Computed values

LDA run on 1T-titanium(IV) telluride, I replacing Te, 1/18 substitution (remark: doubtful: it includes the strain energy of another functional's geometry) finished: energy of substitution = -0.75 eV
WC run on hexagonal WHfN₂ (P-6m2, No. 187), O replacing N, 1/18 substitution (remark: doubtful: it includes the strain energy of another functional's geometry) finished: energy of substitution = -0.12 eV
PET-OMat-S (machine-learned potential) run on trigonal ordered Sn₀.₂₅Si₀.₂₅Ge₀.₅ (P3m1, No. 156), Ga replacing Sn, 1/9 substitution finished: energy of substitution = -0.07 eV
LDA run on PdSeS (P21/c), Br substituting for S, 1 in 8 (remark: doubtful: it includes the strain energy of another functional's geometry) finished: energy of substitution = 0.12 eV
r²SCAN run on HfZrTaSe6, Sb substituting for Se (next to 2 Ta and 1 Zr) in a sheet, 1 in 18 (remark: doubtful: it includes the strain energy of another functional's geometry) finished: energy of substitution = 1.99 eV
PET-OMAD-S (machine-learned potential) run on bcc elemental tantalum, substitutional Sc impurity, 1/32 substitution finished: energy of substitution = 0.70 eV
SevenNet-0 (machine-learned potential) run on rhombohedral InGaAsSb (R3m, No. 160), Se replacing As, 1/7 substitution finished: energy of substitution = -0.40 eV
PET-OMat-S (machine-learned potential) run on tetragonal Al₄CuRu (I422, No. 97), Co replacing Ru, 1/4 substitution finished: energy of substitution = 0.33 eV
PBEsol run on NiAs-type magnesium monosulfide, Ag replacing Mg, 1/18 substitution finished: energy of substitution = 3.56 eV
PBEsol run on rhombohedral ZnHgSeTe (R3m, No. 160), Bi replacing Te, 1/7 substitution finished: energy of substitution = 1.13 eV
PBEsol run on Ag2GaAlO4 (P-3m1), Sc substituting for Al, 1 in 4 (remark: doubtful: it includes the strain energy of another functional's geometry) finished: energy of substitution = -1.00 eV
LDA run on FePt2Ni (P4/mmm), Cu substituting for Ni, 1 in 8 (remark: not the ground state) finished: energy of substitution = 0.18 eV
LDA run on tetragonal TaHfC₂ (P4/mmm, No. 123), F replacing C (next to 2 Hf and 4 Ta), 1/16 substitution (remark: doubtful: it includes the strain energy of another functional's geometry) finished: energy of substitution = -2.30 eV
PET-OMAD-S (machine-learned potential) run on hexagonal MoNbB₄ (P6/mmm, No. 191), Ta replacing Nb, 1/4 substitution finished: energy of substitution = 0.14 eV
MACE-MPA-0 (machine-learned potential) run on WMoTeSe3 (P1), Sb substituting for Se (site 3 of 6), 1 in 12 (remark: doubtful: it includes the strain energy of another functional's geometry) finished: energy of substitution = 1.51 eV
vdW-DF-cx run on rhombohedral ordered Al₁.₅Ga₀.₅O₃ (R3, No. 146), Sn replacing Al (site 2 of 3), 1/12 substitution (remark: doubtful: it includes the strain energy of another functional's geometry) finished: energy of substitution = 6.82 eV
PBEsol run on rhombohedral cadmium tin diphosphide (R3m, No. 160), Sb replacing Cd, 1/7 substitution finished: energy of substitution = 1.07 eV
r²SCAN run on rutile-type iridium(IV) oxide, P replacing O, 1/16 substitution (remark: doubtful: it includes the strain energy of another functional's geometry) finished: energy of substitution = 2.36 eV
PBE+D3(BJ) run on trigonal W₂Nb₂S₅Se₃ (P3m1, No. 156), Bi replacing Se (site 2 of 3), 1/9 substitution finished: energy of substitution = 1.49 eV
LDA run on trigonal Al₂Ga₄N₅P (P3m1, No. 156), Zn replacing Al (next to 4 N), 1/8 substitution finished: energy of substitution = 1.96 eV
PET-OMat-S (machine-learned potential) run on orthorhombic Ni₃CoSi₈ (Cmmm, No. 65), Fe replacing Ni (site 1 of 2), 1/6 substitution finished: energy of substitution = -0.20 eV
r2SCAN+rVV10 run on monoclinic ordered MoS₀.₇₅Te₁.₂₅ (Cm, No. 8), Cl replacing S (site 3 of 3), 1/6 substitution finished: energy of substitution = 0.85 eV
rev-vdW-DF2 run on ω-titanium, substitutional vanadium impurity (11-fold site), 1/36 substitution (remark: doubtful: it includes the strain energy of another functional's geometry) finished: energy of substitution = 0.33 eV
PBE run on monoclinic ordered Mg₀.₄Zn₀.₆O (C2/m, No. 12), F replacing O (site 1 of 3), 1/15 substitution finished: energy of substitution = 0.55 eV
PBE run on hexagonal HfSSe (P-6m2, No. 187), Te replacing Se, 1/8 substitution (remark: doubtful: it includes the strain energy of another functional's geometry) finished: energy of substitution = 0.82 eV
PBEsol run on tetragonal Mg₃F₂Br₄ (I4/mmm, No. 139), I replacing Br, 1/16 substitution finished: energy of substitution = 0.70 eV
PBE run on orthorhombic ordered LiCl₀.₇₅Br₀.₂₅ (Cmmm, No. 65), Se replacing Br, 1/4 substitution finished: energy of substitution = 2.74 eV
PBE run on monoclinic YLaGeO₅ (Pc, No. 7), N replacing O (site 4 of 10), 1/20 substitution finished: energy of substitution = 4.83 eV
r²SCAN run on orthorhombic chromic anhydride (Ama2, No. 40), Cl replacing O (site 3 of 3), 1/24 substitution (remark: doubtful: it includes the strain energy of another functional's geometry) finished: energy of substitution = 1.61 eV
LDA run on trigonal AlGa₃N₃As (P3m1, No. 156), O replacing N (site 3 of 3), 1/12 substitution (remark: doubtful: it includes the strain energy of another functional's geometry) finished: energy of substitution = -0.83 eV
PBEsol run on NaCl-type caesium iodide, Se replacing I, 1/16 substitution finished: energy of substitution = 2.81 eV
revPBE run on Hf2CO (R-3m), Ta substituting for Hf, 1 in 14 (remark: doubtful: it includes the strain energy of another functional's geometry) finished: energy of substitution = 1.30 eV